Computed values

Task: estimate the LDA result for MgRhZn (Imma).
Answer: mean atomic volume 15 Å³ per atom

Task: estimate the LDA result for monoclinic In₃Te₂ (C2/m).
Answer: N(E) within ~0.4 eV of EF 0.341 states/eV per atom

Task: estimate the LDA result for trigonal Ca₃HgZn₂Te₆ (P3m1).
Answer: hole effective mass (harmonic mean over directions) 0.201 m0

Task: estimate the rev-vdW-DF2 result for tetragonal MoPdNi₂Ge₂ (P4mm) (-1.5% strain applied along the [001] axis).
Answer: N(E) within ~0.2 eV of EF 0.826 states/eV per atom

Q: What does MN12-SX give for Cs3Au2I (Immm) (-3% uniaxial strain along [001])?
A: The calculated lowest direct bandgap is 2.864 eV.

Task: estimate the HSE result for hexagonal CdAgBi (P6₃mc) (remark: without LO-TO splitting).
Answer: highest-frequency Γ mode without LO–TO splitting 111 cm^-1

Q: What does GGA-PBEsol give for CsGaGeBrCl5 (P1)?
A: The mean atomic volume is 32 Å³ per atom.

Q: What does HSE give for tetragonal W₂Ru₃Al (P4/mmm)?
A: The bulk elastic modulus is 295 GPa.